compound & symmetry & case & theory & remark & result \\
\hline
amorphous In-Zn oxide (In:Zn = 5:1) & - & In atom (bonded to 5 O; 3.88 Å from the defect) at an O vacancy (charge 0; the missing O was bonded to 3 In; nearest metals In at 1.5 Å, In at 1.9 Å, In at 2.7 Å, In at 2.8 Å and Zn at 2.9 Å) & r2SCAN & such values missed their lab check, which had only other elements; a learned potential made the glass & quadrupole coupling C_Q of ¹¹⁵In 199 MHz; field-gradient asymmetry η 0.60 \\
α-cristobalite SiO2(101) with 4.9 single silanols per nm² & - & I atom (bonded to Al; accepting an H bond from O; one of 3 alike) of intact adsorbed AlI3, coverage 0.61 per nm² & r2SCAN ΔSCF on r2SCAN+rVV10 geometries & not checked against measurements & core-level I 3d5/2 binding-energy shift (relative to I bonded to Al in gaseous AlI3) -0.91 eV; initial-state part of the I 3d5/2 shift (relative to I bonded to Al in gaseous AlI3) -0.35 eV; final-state (screening) part of the I 3d5/2 shift (relative to I bonded to Al in gaseous AlI3) -0.56 eV \\
B1 MgO & - & pair made of a B dopant on a Mg site and a Ti dopant on a Mg site, charge +2, spin 1/2, about C1 symmetry, nucleus: Mg with 6 O at 2.07 to 2.24 Å, 2.94 Å from the atom with the most spin & HSE06 & the isotropic part lacks core polarization & isotropic ²⁵Mg hyperfine coupling a -0.57 MHz; axial ²⁵Mg hyperfine coupling b (A∥ = a + 2b) -0.17 MHz \\
diamond cubic Si & Fd$\bar{3}$m & pair made of a substitutional Au impurity and a substitutional Se impurity, charge +1, spin 1, about C3v symmetry, nucleus: Au with 3 Si at 2.40 Å and 1 Se at 2.74 Å, part of the defect and with the most spin & HSE06 & transition-metal guests' couplings missed their lab check; the ground state is unsure; the orbital term is left out, and may be large & isotropic ¹⁹⁷Au hyperfine coupling a -54.5 MHz; axial ¹⁹⁷Au hyperfine coupling b (A∥ = a + 2b) -11.4 MHz \\
TaF5 adsorbed on Al-terminated Al3Ta(110) precovered with 5.0 C2H5 per nm² & - & 1.4 nm² cell & r2SCAN+rVV10//rev-vdW-DF2 & the same calculation in rev-vdW-DF2 missed its lab check on clean surfaces; the layer rearranges into a higher form than its reference, and a lower one may exist & adsorption energy (negative if bound) -1.21 eV; change in adsorption energy from the clean surface (positive if weaker) 1.36 eV \\
a single Si adatom on monolayer 1T-PtS2 & - & - & HSE06//r2SCAN+rVV10 & the same calculation in r2SCAN+rVV10 missed its lab check on barriers & hopping diffusion barrier in the easiest direction 0.193 eV \\
GaN (P63mc) with Hf on 2.78% of the Ga sites (1.2×10²¹ cm⁻³) & - & periodic array of neutral dopants, at the undoped r2SCAN lattice, no spin-orbit coupling & LAK on r2SCAN geometries & not checked against measurements & Fermi level above the conduction band edge (undoped host with as many electrons in jellium) 1.304 eV \\
fluorinated monoclinic HfO$_2$($\bar{1}$11) surface with 18.3 F atoms per nm² & - & one impact of a neutral 50 eV Ne atom, incident at 0° to the surface normal, trajectory 1.14 Å from F (height 1.0 Å above the top) and 1.30 Å from Hf (depth 0.5 Å below the top), 0 K slab & r2SCAN molecular dynamics & one trajectory, not a mean & greatest depth of the Ne (below the host's highest atom, negative above it) 2.74 Å; closest approach of the projectile to any F atom 1.38 Å; closest approach of the projectile to any Hf atom 1.74 Å; closest approach of the projectile to any O atom 1.29 Å; greatest recoil energy of any of the slab's O atoms 18.34 eV; greatest recoil energy of any of the slab's Hf atoms 1.14 eV \\
reaction RuCp2* → Ru(cyclo[CCHCHCHCH])(Cp)* + H* on Al-terminated RuAl(100) precovered with 2.5 (Cp) per nm² & - & slab cell with a surface area of 1.61 nm² & RPBE//rev-vdW-DF2 & the saddle has no imaginary mode on a rigid slab; the barrier may be too low, as DFT didn't follow the whole path; DFT didn't follow the whole path; the reactant is unbound in this method, so this means little & activation barrier from the adsorbed reactant 2.52 eV \\
the aqueous oxidation of the Si-H bond of Si-H at a corner of a ten-atom cage cut from silicon and capped with H, as on a (111) face (a cluster model of silicon) by ClO⁻ & - & 3 further explicit waters, etchant at 1 mol/L, multistep oxidation & ωB97M-V/SMD//B3LYP-D4 & this method missed its lab check & electronic energy of the reactant complex relative to the separated reactants -37.6 kJ/mol; electronic energy of the first transition state relative to the separated reactants (Si-O forms) -11.6 kJ/mol; electronic energy of the intermediate relative to the separated reactants (adduct) -21.2 kJ/mol; electronic energy of the second transition state relative to the separated reactants (H-O forms, Si-H breaks and O-Cl breaks) 33.4 kJ/mol; electronic energy of the product complex relative to the separated reactants -440.8 kJ/mol \\
rock-salt MgO with 2 Ga for Mg and 1 Mg vacancy in 16 formula units & - & lowest arrangement found, stress-free, space group I4/mmm & HSE06 on r2SCAN+rVV10 geometries & not checked against measurements & calculated band gap 5.97 eV \\
ZrO$_2$($\bar{1}$11) (monoclinic, clean surface) & - & N atom (bonded to N) of intact adsorbed N2O, adsorbed at a surface density of 0.75 × 10¹⁴ per cm² & PBEsol ΔSCF on r2SCAN+rVV10 geometries & its lab check passed, but had no case like this; less sure, as electrons probably drifted into a level that the hole pulls down & core-level N 1s binding energy (from the vacuum level of the adsorbate-free surface, calibrated to one measured line) 407.20 eV \\
cubic O$_3$Y$_2$ & - & pair made of a Ca dopant on an Y site and a Si dopant on an Y site, charge -1, spin 1/2, on the Y site with 6 O at a mean 2.28 Å and the Y site with 6 O at a mean 2.28 Å, about C1 symmetry, nucleus: O with 4 Y at 2.22 to 2.37 Å, 2.37 Å from the atom with the most spin & r2SCAN on HSE06 geometries & this charge is never the stable one; in a test radical the isotropic part was over 25% off the all-electron value & isotropic ¹⁷O hyperfine coupling a -18.6 MHz; axial ¹⁷O hyperfine coupling b (A∥ = a + 2b) -3.40 MHz \\
an SnS-type monolayer of SnGeTe2 (Ge and Te above, Sn and Te below) & - & in a form with the polar displacement along the diagonal, on its own relaxed lattice & r2SCAN+rVV10 & not checked against measurements & energy relative to the polar form 23.80 meV per 4-atom cell \\
pristine β-Si$_3$N$_4$(0001) & - & Si atom (in Cl4Si2; bonded to Cl and Si, and to 3 N of the surface) of reacted Si2Cl6 (split into Cl4Si2 (on N and Si) and 2 × Cl (on Si)), adsorbed at a surface density of 0.67 × 10¹⁴ per cm² & HSE06 ΔSCF on r2SCAN+rVV10 geometries & not checked against measurements; the surface is metastable, as it has a lower form; other products may be lower & core-level Si 2p3/2 binding-energy shift (relative to Si bonded to 3 Cl and Si in gaseous Si2Cl6) -0.74 eV \\
TaAs & I41md & free-standing 0.59 nm thick (001) film, 4 atomic layers, unlike faces with the top one Ta-terminated, with 8.4 O atoms/nm² adsorbed in an ordered layer on the top face, 300 K, current along the more conductive in-plane <100> axis & PBEsol on rescaled r2SCAN geometries & not checked against measurements & ballistic conductance per width (Fermi level shifted by -0.2 eV) 3.95 G₀/nm; ballistic conductance per width (Fermi level shifted by -0.1 eV) 4.15 G₀/nm; ballistic conductance per width (Fermi level shifted by +0.1 eV) 4.39 G₀/nm; ballistic conductance per width (Fermi level shifted by +0.2 eV) 4.35 G₀/nm \\
alpha-quartz GeO2 & P3121 & Al on Ge's site next to N on O's site, charge 0, spin 1, about C1 symmetry, nucleus: Ge with 3 O at 1.73 Å and 1 N at 1.88 Å, 1.88 Å from the atom with the most spin & r2SCAN on HSE06 geometries & the isotropic part lacks core polarization & isotropic ⁷³Ge hyperfine coupling a 15.3 MHz; axial ⁷³Ge hyperfine coupling b (A∥ = a + 2b) 0.61 MHz \\
amorphous In-Zn-O with In:Zn = 1:3 & - & O atom (bonded to 3 In; 2.67 Å from the defect) at an O vacancy with one H 2.4 Å away (charge -1; as H on metal; the missing O was bonded to 1 In and 3 Zn; the metals nearest to the vacant site are In at 1.7 Å, Zn at 1.8 Å, Zn at 2.0 Å, Zn at 2.3 Å and In at 3.3 Å) & HSE06 on r2SCAN geometries & such values missed their lab check; a learned potential made the glass; it may ionize in a larger cell; metals trap two of the electrons, and in HSE06 such forms are almost never as stable as charge +1 & quadrupole coupling C_Q of ¹⁷O 5.16 MHz \\
a (110) superlattice of perovskite SrTiO3 and SrZrO3 & - & 2 and 2 cation planes in turn, stress-free, space group Pc, pseudocubic axes a ≤ b & r2SCAN+rVV10 & not checked against measurements; the cell is polar, so this may be a frozen ferroelectric's response; omits the quantum motion that keeps real SrTiO3 non-polar & ionic polarization from formal charges 12.7 μC/cm² \\
GeTe & R3m & polar rhombohedral structure, [10$\bar{1}$1] uniaxial tension, remaining stresses fully relaxed & r2SCAN & - & transverse strain (perpendicular to the load and to [-12-10], at 13.8% tensile strain) -0.2 %; transverse strain (perpendicular to the load and to [-12-10], at 15% tensile strain) -0.1 %; transverse strain (perpendicular to the load and to [-12-10], at 17.5% tensile strain) 0.5 % \\
4H-CSi & - & pair made of an O dopant on a C site and a Sc dopant on a Si site, lowest-energy configuration for each charge state & HSE06 & not checked against measurements & lowest principal value of the elastic dipole (positive if it expands the crystal) (charge 0) 7.7 eV; middle principal value of the elastic dipole (positive if it expands the crystal) (charge 0) 10.6 eV; highest principal value of the elastic dipole (positive if it expands the crystal) (charge 0) 24.4 eV \\
bilayer of a-Al$_2$O$_3$ on top of a-InGa$_3$Zn$_2$O$_8$ & - & O atom (bonded to 2 Ga at 1.84 to 1.93 Å and 1 In at 2.16 Å; 1.5 Å from the defect's centre; 6.6 Å into the amorphous InGa3Zn2O8 from the interface) at an O vacancy (charge +2; 6.5 Å into the amorphous InGa3Zn2O8 from the interface) in a stack & HSE06 ΔSCF & atoms' shifts narrowly missed their lab check; one small model of the interface; includes a wider rearrangement of the stack; atoms move off their sites & core-level O 1s binding-energy shift (relative to the mean line inside the amorphous InGa3Zn2O8 without the defect) 1.09 eV \\
Si$_2$Cl$_6$(a) → 2 SiCl$_3$(a) over the Co/Si-terminated CoSi$_2$(110) facet & - & - & rev-vdW-DF2 & this method missed its lab check; DFT didn't follow the whole path & activation barrier from the adsorbed reactant 0.36 eV; energy of the transition state relative to the gas-phase reactant -0.22 eV \\
a 2-atom Fe cluster on monolayer WS2 & - & lowest form found, unreacted with the surface & r2SCAN+rVV10 & this method missed its lab check; rests on an intact structure that is metastable against reacting with the surface & binding energy per atom against isolated adatoms (positive if bound) 0.23 eV; energy to detach one atom as an isolated adatom 0.46 eV; energy per atom relative to the bulk metal 3.01 eV; binding energy per atom against free atoms (positive if bound) 1.88 eV \\